DFT results

crystal; symmetry; theory; ΔH_f [eV atom⁻¹]
BaAl2Te4; Cccm; r2SCAN+rVV10; -1.1
monoclinic C6H16Cl4N2Pb; P2_1/c; r2SCAN+rVV10; -0.4